DFT results

r2SCAN predicts that zinc-blende SiGe (F-43m, no. 216) has a longitudinal speed of sound in a polycrystal of 6.605 km/s, a transverse speed of sound in a polycrystal of 4.019 km/s and an elastic Debye temperature of 476.0 K.